Task: estimate the HSE result for RuO3(11-20) surface (P6_322) (7.1 Å thick layer).
Answer: computed E_g 0.0 eV